| formula | symmetry | method | result |
|---|---|---|---|
| SrZn2Ge2 | I4/mmm | r2SCAN meta-GGA | Im ε_inter at ħω = 0.5 eV 12; Im ε_inter at ħω = 0.75 eV 9.6; Im ε_inter at ħω = 1 eV 9.7; Im ε_inter at ħω = 1.25 eV 13; Im ε_inter at ħω = 1.5 eV 20; Im ε_inter at ħω = 2 eV 25 |
| LiNb13O33 | C2/m | HSE06 hybrid DFT | theoretical smallest direct gap 3.63 eV; theoretical band gap in the presence of spin-orbit coupling 3.17 eV |
| FeNiAs | P4/nmm | r2SCAN meta-GGA | Ni–As nearest-neighbor distance 2.38 Å; minimum Fe–Fe interatomic distance 2.52 Å |
| Co2P3O10 | C2/c | r2SCAN+U | Co 3d electron count per atom (filled states) 7.0; centre of gravity of the occupied Co 3d states with respect to the top of the valence band -3.88 eV; P 3p electron count per atom (filled states) 1.1; centre of gravity of the occupied P 3p states with respect to the top of the valence band -6.49 eV; O 2p electron count per atom (filled states) 5.1; centre of gravity of the occupied O 2p states with respect to the top of the valence band -4.03 eV |
| La4Mn3RuSi4 | P-4m2 | r2SCAN meta-GGA | magnetization M 0.2 μB/atom |
| LaCuSi | I41md | r2SCAN meta-GGA | real relative permittivity (n² − k²) at 633 nm 3.2; imaginary permittivity ε″ at 633 nm 14 |
| NpZn3As3 | R-3 | r2SCAN meta-GGA | energy above hull (E_hull) 0.0 meV atom⁻¹; E_coh per atom 3.09 eV/atom; density 7.13 g/cm³; formation energy with SOC -0.573 eV/atom |
| rutile-type vanadium difluoride | - | r2SCAN+U | average vanadium spin moment with its induced spin polarisation included 3 Bohr magnetons |
| HfZr2IrCu2Al3 | Amm2 | r2SCAN meta-GGA | DOS at the Fermi level (SOC included) 0.71 per eV per atom; SOC-corrected cohesive energy 5.34 eV/atom |
| WOF4 | I4 | r2SCAN+SOC | magnitude of the valence-band spin splitting 27 meV; CB spin splitting 25 meV; conduction band spin splitting parameter α_c 0.14 eV Å |
| Ti5MoAl2 | I4/mmm | r2SCAN meta-GGA | density of electronic states at ε_F 0.47 per eV per atom |
| La4CSb2 | I4/mmm | r2SCAN+rVV10 | ω_p 2.89 eV; root mean square (RMS) electron velocity on the Fermi surface 3.51 ×10⁵ m/s; product of electrical resistivity ρ and carrier mean free path λ 21.8 ×10⁻¹⁶ Ω m²; plasma frequency along the direction where it is lowest 2.77 eV; plasma frequency along the direction where it is highest 2.94 eV; ρλ product along the best axis 20.8 ×10⁻¹⁶ Ω m² |